a-Al2O3 with OH coverage of 7.2 nm⁻², surface Al atom (bonded to 5 O, and to F of the adsorbate; 2.0 Å below the adsorbate-free surface's top heavy atom) beside intact adsorbed SiMe3F, adsorbate coverage of 0.90 per nm²; HSE06 ΔSCF on r2SCAN+rVV10 geometries (remark: its lab check passed, but had no case like this; one small patch, and a learned potential made the glass; the surface is metastable, as it has a lower form; its calibration, in a metal, may not carry over); Al 2p3/2 XPS peak position on a binding-energy scale zeroed at the adsorbate-free surface's vacuum level and calibrated with one measured line 80.09 eV
clean (110)-oriented NiAl surface, surface Al atom (bonded to 6 Ni and 2 Al, and to F of the adsorbate; 0.2 Å above the adsorbate-free surface's top heavy atom; one of 2 alike) beside intact adsorbed SiF4, adsorbate coverage of 1.08 per nm²; r2SCAN ΔSCF on r2SCAN+rVV10 geometries (remark: its lab check passed, but had no case like this; partly dissociated, with a bond stretched by over 18%; its calibration, in a metal, may not carry over); Al 2p3/2 BE (vs. EF, one-point calibration to experiment) 73.04 eV
bare RuAl(110), surface Al atom (bonded to 6 Ru and 4 Al, and to Cl of the adsorbate; level with the adsorbate-free surface's top heavy atom; one of 2 alike) beside reacted SnCl4 (split into Cl2Sn (on Ru) and 2 × Cl (on Al and Ru)), coverage 1.00 per nm²; r2SCAN ΔSCF on r2SCAN+rVV10 geometries (remark: its lab check passed, but had no case like this; its calibration, in a metal, may not carry over; other products may be lower); Al 2p3/2 BE (vs. EF, one-point calibration to experiment) 72.32 eV
alpha-quartz SiO2(0001) bearing 9.7 geminal silanol groups per square nanometer, Al atom (bonded to 3 C, and to O of the surface) of intact adsorbed AlEt3, adsorbate coverage of 0.70 per nm²; HSE06 ΔSCF on r2SCAN+rVV10 geometries (remark: its lab check passed, but had no case like this; its calibration, in a metal, may not carry over); Al 2p3/2 XPS peak position on a binding-energy scale zeroed at the adsorbate-free surface's vacuum level and calibrated with one measured line 77.62 eV
bare Si(100), with buckled dimers (p(2×2)), Al atom (in C4H10Al; bonded to 2 C, and to 2 Si of the surface) of reacted AlEt3 (split into C4H10Al (on Si) and C2H5 (on Si)), coverage 0.85 per nm²; HSE06 ΔSCF on r2SCAN+rVV10 geometries (remark: its lab check passed, but had no case like this; its calibration, in a metal, may not carry over; other products may be lower); Al 2p3/2 XPS peak position on a binding-energy scale zeroed at the adsorbate-free surface's vacuum level and calibrated with one measured line 77.11 eV
bare NiSi(010), in the setting Pnma, whose b is the shortest axis, Al atom (bonded to 3 C, and to 2 Ni of the surface) of intact adsorbed AlEt3, coverage 0.89 per nm²; RPBE ΔSCF on r2SCAN+rVV10 geometries (remark: its lab check passed, but had no case like this; the thin slab distorts; the surface is metastable, as it has a lower form; its calibration, in a metal, may not carry over; at best metastable, as a reacted form is lower); Al 2p3/2 BE (vs. EF, one-point calibration to experiment) 72.33 eV
bare Al(111), surface Al atom (bonded to 11 Al, and to Mo of the adsorbate; 2.3 Å below the adsorbate-free surface's top heavy atom; one of 2 alike) beside the adsorbed product of the step MoO2Cl* → MoO2* + Cl* (earlier: MoO2Cl2 dissociates at its bond to Cl), coverage 0.91 per nm²; RPBE ΔSCF on r2SCAN+rVV10 geometries (remark: its lab check passed, but had no case like this; the product may have lower forms); Al 2p3/2 BE (vs. EF, one-point calibration to experiment) 72.50 eV; ΔBE(Al 2p3/2) vs. the substrate peak -0.14 eV
bare AlN(10-10), surface Al atom (bonded to 3 N, and to O of the adsorbate; level with the adsorbate-free surface's top heavy atom) beside intact adsorbed acetic acid, coverage 1.08 per nm²; PBEsol ΔSCF on r2SCAN+rVV10 geometries (remark: its lab check passed, but had no case like this; its calibration, in a metal, may not carry over; at best metastable, as a reacted form is lower); Al 2p3/2 XPS peak position on a binding-energy scale zeroed at the adsorbate-free surface's vacuum level and calibrated with one measured line 77.97 eV
β-Si3N4 (0001) facet functionalized with NH2 at 6.0/nm² and NH at 6.0/nm², Al atom (bonded to 3 Cl, and to N of the surface) of intact adsorbed AlCl3, adsorbate coverage of 0.67 per nm²; PBEsol ΔSCF on r2SCAN+rVV10 geometries (remark: its lab check passed, but had no case like this; its calibration, in a metal, may not carry over); Al 2p3/2 XPS peak position on a binding-energy scale zeroed at the adsorbate-free surface's vacuum level and calibrated with one measured line 78.68 eV